r²SCAN run on FeIr2 [Immm], dilute Pd solute finished: Pd solution energy E_sol = 0.06 eV, solution enthalpy ΔH_sol of Pd at the solid solubility limit = 0.16 eV, Pd solute misfit volume ΔV = 2.8 Å³
r²SCAN run on rhombohedral Hf8C4N [R-3m], isolated Pd impurity finished: Pd solution energy E_sol = 1.28 eV, solution enthalpy ΔH_sol of Pd at the solid solubility limit = 2.82 eV, Pd solute misfit volume ΔV = -3.7 Å³
r²SCAN run on trigonal Ti6CN [P-31c], isolated Pd impurity finished: Pd solution energy E_sol = 0.71 eV, solution enthalpy ΔH_sol of Pd at the solid solubility limit = 2.08 eV, Pd solute misfit volume ΔV = -3.3 Å³
r²SCAN run on tetragonal CoIr3 [I4/mmm], isolated Pd impurity finished: Pd solution energy E_sol = 0.38 eV, solution enthalpy ΔH_sol of Pd at the solid solubility limit = 0.41 eV, Pd solute misfit volume ΔV = 0.6 Å³
GGA-PBEsol run on ScZr5N6 [C2/m], dilute Pd solute finished: Pd solution energy E_sol = 2.00 eV, solution enthalpy ΔH_sol of Pd at the solid solubility limit = 2.21 eV, Pd solute misfit volume ΔV = 2.4 Å³
r²SCAN run on tetragonal FeCo4 [I4/m], isolated Pd impurity finished: Pd solution energy E_sol = 0.36 eV, solution enthalpy ΔH_sol of Pd at the solid solubility limit = 0.44 eV, Pd solute misfit volume ΔV = 4.4 Å³
r²SCAN run on SnGe3 [P-4m2], dilute Pd solute finished: Pd solution energy E_sol = 0.30 eV, solution enthalpy ΔH_sol of Pd at the solid solubility limit = 1.31 eV, Pd solute misfit volume ΔV = -6.0 Å³
r²SCAN run on CsCl-type ruthenium monosilicide [Pm-3m], isolated Pd impurity finished: Pd solution energy E_sol = 0.47 eV, solution enthalpy ΔH_sol of Pd at the solid solubility limit = 0.84 eV, Pd solute misfit volume ΔV = 3.8 Å³